Computed values

According to PET-OMat-S (machine-learned potential), Si-site Bi in ordered Ge0.5Si0.5O2 in Cmmm (1 in 4) has a substitution energy E_sub of 7.55 eV.
According to PBE, Y-site Hf in YScCo4B4 in P4/mmm (1 in 4) has a substitution energy E_sub of 0.22 eV.